First-principles data

compound & symmetry & system & method & remark & result \\
\hline
Ni6Co4CuAl & Imm2, no. 44 & - & PBEsol & - & density of electronic states g(E) within roughly 0.4 eV on either side of the Fermi level 1.123 states/eV per atom; near-E_F spin polarization -58.51 %; largest on-site spin moment 1.654 μB; mixing energy relative to Ni6Cu5Al and Ni6Co5Al in the Immm structure 21.38 meV/atom \\
Au6GeBi2 & P-3 & Mg substituting for Bi, 1 in 6 & HSE06 & - & density of electronic states g(E) within roughly 0.4 eV on either side of the Fermi level 0.283 states/eV per atom \\
RhAg7 & Fm-3m, no. 225 & substitutional Zn impurity at the Ag site (ZnAg) (next to 12 Ag), doped with 3.57% zinc & rev-vdW-DF2 & - & density of electronic states g(E) within roughly 0.4 eV on either side of the Fermi level 0.439 states/eV per atom \\
PtAu2 & I4/mmm & neutral Pt interstitial, 27-atom cell & PBEsol & doubtful & density of electronic states g(E) within roughly 0.4 eV on either side of the Fermi level 0.535 states/eV per atom \\
LaIrPdSb2 & Cmme, no. 67 & substitutional Pb impurity at the Sb site (PbSb) (4-fold site), 1 in every 12 substituted & r2SCAN & - & density of electronic states g(E) within roughly 0.4 eV on either side of the Fermi level 0.425 states/eV per atom \\
RhPt6Au & P4/mmm, no. 123 & neutral Pt monovacancy (VPt) (next to 8 Pt and 4 Rh), 32-atom host supercell & r2SCAN & - & density of electronic states g(E) within roughly 0.4 eV on either side of the Fermi level 1.346 states/eV per atom \\
Mg2ZnGa9 & P4/mmm, no. 123 & neutral interstitial H atom (H_{i}), 24-atom host supercell & r2SCAN+SOC & - & density of electronic states g(E) within roughly 0.4 eV on either side of the Fermi level 0.305 states/eV per atom \\
TaSiTe & P4/nmm, no. 129 & - & SG4 & - & density of electronic states g(E) within roughly 0.4 eV on either side of the Fermi level 0.440 states/eV per atom \\
Ba3LaSn2O9 & P-3m1, no. 164 & substitutional In impurity at the Sn site (InSn), 1 in every 4 substituted & r2SCAN & - & density of electronic states g(E) within roughly 0.4 eV on either side of the Fermi level 0.701 states/eV per atom \\
ordered Hf1.5Zr0.5N & C2/m, no. 12 & substitutional O impurity at the N site (ON) (next to 4 Hf and 2 Zr), 1 in every 12 substituted & SOGGA & - & density of electronic states g(E) within roughly 0.4 eV on either side of the Fermi level 0.679 states/eV per atom \\
HoCr6Ge6 & P6/mmm, no. 191 & - & HISS & - & density of electronic states g(E) within roughly 0.4 eV on either side of the Fermi level 0.426 states/eV per atom; near-E_F spin polarization -33.08 %; largest on-site spin moment 3.322 μB \\
CrFeNi6 & P4/mmm, no. 123 & neutral antisite Cr on the Ni sublattice (CrNi) (next to 4 Cr and 8 Ni), 32-atom host supercell & r2SCAN & doubtful & density of electronic states g(E) within roughly 0.4 eV on either side of the Fermi level 0.791 states/eV per atom; near-E_F spin polarization 8.52 %; total spin moment m_s of the cell 35.31 μB; largest on-site spin moment 3.190 μB \\
PtPdNi6 & P4/mmm, no. 123 & - & r2SCAN+rVV10 & - & density of electronic states g(E) within roughly 0.4 eV on either side of the Fermi level 1.148 states/eV per atom; near-E_F spin polarization -73.99 %; largest on-site spin moment 0.905 μB \\
antiperovskite Ti3TlC & - & - & HSEsol & - & density of electronic states g(E) within roughly 0.4 eV on either side of the Fermi level 0.515 states/eV per atom; isotropic shear modulus μ (Hill approximation) 98.85 GPa; Hill Young's modulus E_H 249.8 GPa; elastic constant C11 339.3 GPa; elastic constant C12 94.30 GPa; elastic constant C44 85.61 GPa \\
Ba2Pt8As & Cm, no. 8 & - & optB88-vdW & - & density of electronic states g(E) within roughly 0.4 eV on either side of the Fermi level 0.530 states/eV per atom \\
Y3ScAl4 & Im-3m, no. 229 & - & r2SCAN & - & density of electronic states g(E) within roughly 0.4 eV on either side of the Fermi level 0.421 states/eV per atom; isotropic shear modulus μ (Hill approximation) 39.29 GPa; Hill Young's modulus E_H 99.01 GPa; mixing energy relative to YAl and ScAl in the Pm-3m structure 27.91 meV/atom; ν_H 0.260 \\
La2Ga2Sn & P4/mbm & Si substituting for Ga, 1 in 12 & r2SCAN & - & density of electronic states g(E) within roughly 0.4 eV on either side of the Fermi level 0.517 states/eV per atom \\
Nb3Pd2 & I4/mmm, no. 139 & neutral interstitial B atom (B_{i}), 25-atom host supercell & PBEsol & - & density of electronic states g(E) within roughly 0.4 eV on either side of the Fermi level 0.707 states/eV per atom \\
Cu10Zn8InSn & I4/mmm, no. 139 & - & HSE06 & - & density of electronic states g(E) within roughly 0.4 eV on either side of the Fermi level 0.185 states/eV per atom \\
Ca2TiNi3As4 & C222, no. 21 & substitutional Pb impurity at the As site (PbAs) (site 3 of 3), 1 in every 12 substituted & r2SCAN & doubtful: the average over energy may be far from the value at the Fermi level itself, and can even change the other way & density of electronic states g(E) within roughly 0.4 eV on either side of the Fermi level 0.444 states/eV per atom \\
CaMg6Zn6 & P6/mmm, no. 191 & - & HSE06 & - & density of electronic states g(E) within roughly 0.4 eV on either side of the Fermi level 0.260 states/eV per atom \\
LaPtNiAl & R3m, no. 160 & neutral antisite Ni on the Pt sublattice (NiPt), 32-atom host supercell & HSE06 & - & density of electronic states g(E) within roughly 0.4 eV on either side of the Fermi level 0.475 states/eV per atom \\
SrRhPF & P4/nmm, no. 129 & substitutional Ga impurity at the Rh site (GaRh), 1 in every 8 substituted & vdW-DF3-opt1 & - & density of electronic states g(E) within roughly 0.4 eV on either side of the Fermi level 0.361 states/eV per atom \\
Ge4SiC & I-4m2, no. 119 & substitutional Sb impurity at the Ge site (SbGe) (next to 2 C and 2 Ge), 1 in every 20 substituted & r2SCAN & - & density of electronic states g(E) within roughly 0.4 eV on either side of the Fermi level 0.122 states/eV per atom \\
SnGe5Si8 & R3m, no. 160 & neutral interstitial H atom (H_{i}), 42-atom host supercell & LDA & - & density of electronic states g(E) within roughly 0.4 eV on either side of the Fermi level 0.084 states/eV per atom \\
Sc6AlSn & P4/mmm, no. 123 & neutral antisite Al on the Sc sublattice (AlSc) (next to 8 Sc and 4 Sn), 32-atom host supercell & PBEsol & - & density of electronic states g(E) within roughly 0.4 eV on either side of the Fermi level 1.315 states/eV per atom \\
WAl5 & P6322 & Au substituting for Al (site 1 of 3), 1 in 30 & PBEsol & - & density of electronic states g(E) within roughly 0.4 eV on either side of the Fermi level 0.290 states/eV per atom \\
TiTaAl4 & I-4m2, no. 119 & substitutional Sn impurity at the Al site (SnAl) (next to 8 Al and 4 Ti), 1 in every 16 substituted & MVS & - & density of electronic states g(E) within roughly 0.4 eV on either side of the Fermi level 0.441 states/eV per atom \\
GaAl2C & P63/mmc, no. 194 & substitutional Si impurity at the Ga site (SiGa), doped with 25% silicon & optB88-vdW & - & density of electronic states g(E) within roughly 0.4 eV on either side of the Fermi level 0.204 states/eV per atom \\
SnSi7C2 & Cm & - & HSEsol & - & density of electronic states g(E) within roughly 0.4 eV on either side of the Fermi level 0.019 states/eV per atom \\
La4SnSb2 & I-42d & neutral Sb vacancy, 28-atom cell & HSE06 & - & density of electronic states g(E) within roughly 0.4 eV on either side of the Fermi level 0.862 states/eV per atom \\
Cu5Si2S7 & C2, no. 5 & - & LDA & - & density of electronic states g(E) within roughly 0.4 eV on either side of the Fermi level 0.422 states/eV per atom \\